Computed values

r²SCAN, intrinsic part, bands filled at 300 K run on Hf3N (space group R-3c, No. 167) finished: intrinsic spin Hall conductivity calculated with r²SCAN = -223 ħ/e S/cm, SHC for spin along the spin-current direction (r2SCAN) = 31 ħ/e S/cm
r²SCAN, intrinsic part, bands filled at 300 K run on HfZr2N4 (space group Cmcm) finished: intrinsic spin Hall conductivity calculated with r²SCAN = 3 ħ/e S/cm, SHC for spin along the spin-current direction (r2SCAN) = 0 ħ/e S/cm